compound  space group  system  method  remark  result  observed
In2PSb  No. 160  (11-20)-oriented surface, thickness t = 8.8 Å  PET-MAD-S 1.6 (machine-learned potential)  -  E_surf 0.48 J/m2  -
CuSrO2  No. 63  (001)-oriented surface, thickness t = 6.0 Å  GGA-PBE  -  mean density of states in a window of roughly ±0.2 eV centred on EF 0.727 states/eV per atom  -
yttrium monobromide (YBr)  No. 164  -  DFT-LDA  doubtful: it includes the strain energy of another functional's geometry  formation energy from the elements -1.43 eV/atom  -
lanthanum dititanate (La2Ti2O7)  No. 36  substitutional As impurity at the O site (As_O) (site 5 of 7), 7.14% As-doped  vdW-DF  doubtful  net μ_spin per cell 0.500 μB; highest spin moment of any atom 0.259 μB  -
Na4CrSO8  Amm2  -  PET-MAD-S 1.6 (machine-learned potential)  -  highest Γ-point phonon frequency of the simulation cell 1128 cm^-1; energy relative to the composition-weighted average of Na2CrO4 and Na2SO4 in their Cmcm forms 2.786 meV/atom  -
SrBaH4  P4/mmm  neutral Sr-on-Ba antisite, 24-atom cell  GGA-PBE  -  calculated largest gap near EF 0.803 eV; calculated occupied-unoccupied gap 0.803 eV  -
WSTe  No. 160  two-dimensional (2D) nanosheet, layer count 2  PBE0@PBE  -  calculated smallest direct gap 1.839 eV  -
GeSiP2  -  substitutional Se impurity at the P site (Se_P) (site 5 of 6) in a sheet, 5.56% Se-doped  PBE+D3  doubtful  WF 4.16 eV  -
PdRb2Te2  No. 71  (100)-oriented surface, thickness t = 7.9 Å  DFT-LDA  -  mean nearest-neighbour distance 2.883 angstrom; slab thickness between the outermost nuclei 6.700 angstrom; minimum nearest-neighbour distance 2.483 angstrom  -
BiGaO3  R32  -  r²SCAN+rVV10  -  effective mass of electrons 0.48 m₀  -
gold (Au)  No. 229  (111)-oriented surface, thickness t = 3.7 Å  PBE+D3  doubtful: it includes the strain energy of another functional's geometry  E_surf 1.65 J/m2  Au (Fm-3m): mean surface energy = 1.4 J/m² (solid-vapor)
rock-salt indium nitride  -  -  GGA-PBE  doubtful  mean density of states in a window of roughly ±0.2 eV centred on EF 0.016 states/eV per atom  -